First-principles data

r²SCAN predicts that Fr2SnH6 [P-3m1] has an energy of formation of -0.07 eV/atom.

GGA-PBEsol gives CsGeS3 [P-1] an energy of formation of -0.72 eV/atom.

r²SCAN gives Al3Cu2Lu [P6/mmm, hexagonal] a computed band gap of 0.00 eV.

HSE gives HfTi3SiC2 [Cmcm] a computed band gap of 0.00 eV.

HSE gives PbBa4O5 [I4/m, tetragonal] a density of 6.809 g/cm³, a mean distance to the nearest neighbour of 2.693 Å, a lattice constant a of 8.636 Å, a lattice constant c of 5.471 Å and a mean distance from the Pb site to its 6 nearest neighbours of 2.698 Å.

GFN1-xTB (tight binding) predicts that brookite TiO2 [Pbca] (+3.38% shear strain between [001] and [010]) has an energy relative to the unstrained cell of 2.104 meV/atom and a shear stress of 2.080 GPa.

GGA-PBEsol gives Ba2Ir3Pt [Cm] a density of states within about 0.4 eV of the Fermi level of 0.909 states/eV per atom and an energy relative to the R-3m order of -1.732 meV/atom.

GGA-PBEsol gives Al9Cu2 [P21/c, monoclinic] (+6.75% shear deformation between [010] and [100]) (remark: doubtful) an energy relative to the unstrained cell of 7.660 meV/atom.

r2SCAN+rVV10 predicts that V5MgO12 [C2, monoclinic] (ε_[100] = +1%, uniaxial) has a largest spin moment on one atom of 2.028 μB.

PET-OMat-S (machine-learned potential) predicts that AlCo4Mn2Si [R-3m, rhombohedral] has a shear modulus (Hill average) of 106.3 GPa, a Young's modulus (Hill average) of 269.6 GPa, an elastic constant C11 of 360.8 GPa, an elastic constant C12 of 123.1 GPa, an elastic constant C13 of 96.79 GPa and an elastic constant C33 of 393.1 GPa.

HSE gives InFe2N [P63/mmc, hexagonal] a computed band gap of 0.00 eV.

HSE06+D3 predicts that In4Se5S3 [Cm, monoclinic] (Cm-type order, 52% pairs of dissimilar atoms) has a computed smallest direct gap of 1.033 eV and an energy relative to the Cm order with 44% unlike pairs of -3.702 meV/atom.

v2-sregTM gives RuNb3 [P4/mmm, tetragonal] a density of states within about 0.2 eV of the Fermi level of 0.547 states/eV per atom and a mean Fermi velocity of 5.495 10⁵ m/s.

HSE gives Pd2ZrSc3 [P4/mmm, tetragonal] a volume of 19.9 Å³/atom.

BEEF-vdW gives Al5Co2Ti [I4/mmm, tetragonal] a density of states within about 0.2 eV of the Fermi level of 0.547 states/eV per atom.

GGA-PBEsol gives MnRaTeO6 [P312, trigonal] (P = 2 GPa) a hole mass (harmonic mean over directions) of 2.965 m_e, a largest spin moment on one atom of 2.666 μB, a magnetocrystalline anisotropy (positive for an easy axis) of -0.007 meV/atom, a magnetocrystalline anisotropy per volume (positive for an easy axis) of -0.081 MJ/m³ and an orbital moment of the most magnetic element of -0.025 μB.